First-principles data

r2SCAN+rVV10 predicts that non-crystalline (Ta2O5)0.667(PbO)0.333 (remark: a learned potential made the glass) has a harmonic lattice specific heat CV at 500 K of 0.320 J/g·K and a harmonic lattice specific heat CV at 600 K of 0.331 J/g·K. r2SCAN predicts that a-Fe69W5Si15B11 (at.%) (remark: a learned potential made the glass) has a harmonic lattice specific heat CV at 500 K of 0.442 J/g·K and a harmonic lattice specific heat CV at 600 K of 0.449 J/g·K. r2SCAN+rVV10 gives amorphous Si52B29P19 oxide (remark: a learned potential made the glass) a harmonic lattice specific heat CV at 500 K of 1.02 J/g·K and a harmonic lattice specific heat CV at 600 K of 1.09 J/g·K. r2SCAN+rVV10 predicts that non-crystalline (SiO2)0.824(Y2O3)0.094(B2O3)0.082 (remark: a learned potential made the glass) has a harmonic lattice specific heat CV at 100 K of 0.254 J/g·K, a harmonic lattice specific heat CV at 150 K of 0.386 J/g·K, a harmonic lattice specific heat CV at 200 K of 0.496 J/g·K, a harmonic lattice specific heat CV at 250 K of 0.588 J/g·K, a harmonic lattice specific heat CV at room temperature of 0.665 J/g·K and a harmonic lattice specific heat CV at 400 K of 0.783 J/g·K. r2SCAN+rVV10 predicts that non-crystalline Hf0.57La0.43O0.911N0.583 (remark: a learned potential made the glass) has a harmonic lattice specific heat CV at 100 K of 0.131 J/g·K, a harmonic lattice specific heat CV at 150 K of 0.183 J/g·K, a harmonic lattice specific heat CV at 200 K of 0.222 J/g·K, a harmonic lattice specific heat CV at 250 K of 0.250 J/g·K, a harmonic lattice specific heat CV at room temperature of 0.270 J/g·K and a harmonic lattice specific heat CV at 400 K of 0.295 J/g·K. r2SCAN+rVV10 predicts that non-crystalline B37N31Si17H15 (density 2.636 g/cm³) (remark: a learned potential made the glass) has a harmonic lattice specific heat CV at 100 K of 0.180 J/g·K, a harmonic lattice specific heat CV at 150 K of 0.356 J/g·K, a harmonic lattice specific heat CV at 200 K of 0.537 J/g·K, a harmonic lattice specific heat CV at 250 K of 0.706 J/g·K, a harmonic lattice specific heat CV at room temperature of 0.858 J/g·K and a harmonic lattice specific heat CV at 400 K of 1.10 J/g·K. r2SCAN+rVV10 predicts that non-crystalline As39Te9Se52 (at.%) (remark: a learned potential made the glass) has a harmonic lattice specific heat CV at 500 K of 0.300 J/g·K and a harmonic lattice specific heat CV at 600 K of 0.301 J/g·K. r2SCAN+rVV10 gives non-crystalline Ga28Ge29Te26Se17 (at.%) (remark: a learned potential made the glass) a harmonic lattice specific heat CV at 500 K of 0.281 J/g·K and a harmonic lattice specific heat CV at 600 K of 0.283 J/g·K. r2SCAN+rVV10 gives a-Si$_{0.73}$Zr$_{0.2}$Ca$_{0.07}$O$_x$N$_y$ (N/(N+O) = 0.42) (remark: a learned potential made the glass) a harmonic lattice specific heat CV at 100 K of 0.205 J/g·K, a harmonic lattice specific heat CV at 150 K of 0.333 J/g·K, a harmonic lattice specific heat CV at 200 K of 0.442 J/g·K, a harmonic lattice specific heat CV at 250 K of 0.534 J/g·K, a harmonic lattice specific heat CV at room temperature of 0.609 J/g·K and a harmonic lattice specific heat CV at 400 K of 0.720 J/g·K. r2SCAN+rVV10 gives non-crystalline (TiO2)0.83(ZrO2)0.17 (remark: a learned potential made the glass) a harmonic lattice specific heat CV at 100 K of 0.220 J/g·K, a harmonic lattice specific heat CV at 150 K of 0.363 J/g·K, a harmonic lattice specific heat CV at 200 K of 0.478 J/g·K, a harmonic lattice specific heat CV at 250 K of 0.564 J/g·K, a harmonic lattice specific heat CV at room temperature of 0.627 J/g·K and a harmonic lattice specific heat CV at 400 K of 0.709 J/g·K. r2SCAN gives amorphous Co56Zr17B15Fe12 (remark: a learned potential made the glass) a harmonic lattice specific heat CV at 100 K of 0.221 J/g·K, a harmonic lattice specific heat CV at 150 K of 0.299 J/g·K, a harmonic lattice specific heat CV at 200 K of 0.344 J/g·K, a harmonic lattice specific heat CV at 250 K of 0.371 J/g·K, a harmonic lattice specific heat CV at room temperature of 0.388 J/g·K and a harmonic lattice specific heat CV at 400 K of 0.408 J/g·K. r2SCAN+rVV10 predicts that non-crystalline Ge34Te24Se42 (at.%) (remark: a learned potential made the glass) has a harmonic lattice specific heat CV at 500 K of 0.277 J/g·K and a harmonic lattice specific heat CV at 600 K of 0.278 J/g·K. r2SCAN gives amorphous Ti64B30W6 (remark: a learned potential made the glass) a harmonic lattice specific heat CV at 100 K of 0.214 J/g·K, a harmonic lattice specific heat CV at 150 K of 0.316 J/g·K, a harmonic lattice specific heat CV at 200 K of 0.383 J/g·K, a harmonic lattice specific heat CV at 250 K of 0.427 J/g·K, a harmonic lattice specific heat CV at room temperature of 0.458 J/g·K and a harmonic lattice specific heat CV at 400 K of 0.494 J/g·K. r2SCAN+rVV10 predicts that amorphous Si35Ge31Se34 (remark: a learned potential made the glass) has a harmonic lattice specific heat CV at 500 K of 0.404 J/g·K and a harmonic lattice specific heat CV at 600 K of 0.409 J/g·K. r2SCAN gives a-W50Ni25P25 (at.%) (remark: a learned potential made the glass) a harmonic lattice specific heat CV at 100 K of 0.124 J/g·K, a harmonic lattice specific heat CV at 150 K of 0.160 J/g·K, a harmonic lattice specific heat CV at 200 K of 0.180 J/g·K, a harmonic lattice specific heat CV at 250 K of 0.192 J/g·K, a harmonic lattice specific heat CV at room temperature of 0.199 J/g·K and a harmonic lattice specific heat CV at 400 K of 0.207 J/g·K. r2SCAN+rVV10 gives non-crystalline Si0.57Ba0.25Al0.12B0.06O0.555N0.736 (remark: a learned potential made the glass) a harmonic lattice specific heat CV at 100 K of 0.190 J/g·K, a harmonic lattice specific heat CV at 150 K of 0.285 J/g·K, a harmonic lattice specific heat CV at 200 K of 0.367 J/g·K, a harmonic lattice specific heat CV at 250 K of 0.436 J/g·K, a harmonic lattice specific heat CV at room temperature of 0.493 J/g·K and a harmonic lattice specific heat CV at 400 K of 0.577 J/g·K. r2SCAN gives a-Co62Si10B28 (at.%) (remark: a learned potential made the glass) a harmonic lattice specific heat CV at 500 K of 0.544 J/g·K and a harmonic lattice specific heat CV at 600 K of 0.557 J/g·K. r2SCAN+rVV10 predicts that non-crystalline C41Si30H20N9 (density 2.098 g/cm³) (remark: a learned potential made the glass) has a harmonic lattice specific heat CV at 500 K of 1.17 J/g·K and a harmonic lattice specific heat CV at 600 K of 1.27 J/g·K. r2SCAN+rVV10 predicts that non-crystalline (SiO2)0.758(B2O3)0.242 (remark: a learned potential made the glass) has a harmonic lattice specific heat CV at 500 K of 1.04 J/g·K and a harmonic lattice specific heat CV at 600 K of 1.12 J/g·K. r2SCAN+rVV10 gives amorphous Si69Y31 oxynitride with 50% N (remark: a learned potential made the glass) a harmonic lattice specific heat CV at 500 K of 0.727 J/g·K and a harmonic lattice specific heat CV at 600 K of 0.769 J/g·K. r2SCAN+rVV10 predicts that non-crystalline B0.34Y0.3Si0.19Al0.17O1.478N0.078 (remark: a learned potential made the glass) has a harmonic lattice specific heat CV at 100 K of 0.231 J/g·K, a harmonic lattice specific heat CV at 150 K of 0.358 J/g·K, a harmonic lattice specific heat CV at 200 K of 0.461 J/g·K, a harmonic lattice specific heat CV at 250 K of 0.546 J/g·K, a harmonic lattice specific heat CV at room temperature of 0.615 J/g·K and a harmonic lattice specific heat CV at 400 K of 0.717 J/g·K. r2SCAN+rVV10 predicts that amorphous Al59Si24Li17 oxide (remark: a learned potential made the glass) has a harmonic lattice specific heat CV at 100 K of 0.263 J/g·K, a harmonic lattice specific heat CV at 150 K of 0.444 J/g·K, a harmonic lattice specific heat CV at 200 K of 0.599 J/g·K, a harmonic lattice specific heat CV at 250 K of 0.726 J/g·K, a harmonic lattice specific heat CV at room temperature of 0.829 J/g·K and a harmonic lattice specific heat CV at 400 K of 0.975 J/g·K. r2SCAN+rVV10 gives amorphous Hf52Al31Si17 oxide (remark: a learned potential made the glass) a harmonic lattice specific heat CV at 500 K of 0.448 J/g·K and a harmonic lattice specific heat CV at 600 K of 0.468 J/g·K. r2SCAN+rVV10 predicts that non-crystalline (ZnO)0.703(In2O3)0.099(SnO2)0.198 (remark: a learned potential made the glass) has a harmonic lattice specific heat CV at 500 K of 0.496 J/g·K and a harmonic lattice specific heat CV at 600 K of 0.509 J/g·K.